DFT results

amorphous In-Ga-Zn oxide (In:Ga:Zn = 1:1:4), O atom (neighbours Ga at 1.87 Å (which has 4 O), Ga at 2.01 Å (5 O), Zn at 2.06 Å (4 O), Zn at 2.08 Å (4 O)), defect-free, quenched sample 2, 1 eV broadening, energy scale calibrated to ZnO's measured peak by r2SCAN with half a core hole (remark: not checked against measurements; a learned potential made the glass) -> absorption cross-section at the only O K-edge peak 1.48 Mb
ZrSi2 [Cmcm], off-center H on Si's site, the 4c Si site whose nearest neighbor is Si at 2.60 Å by RPBE (remark: not checked against measurements) -> defect formation energy relative to the lowest-energy H site at the Zr-rich limit where a native defect becomes spontaneous 0.48 eV, defect formation energy relative to the lowest-energy H site at the Si-rich limit where a native defect becomes spontaneous 1.49 eV, ΔEf relative to the most stable H site (midpoint chemical potentials) 0.48 eV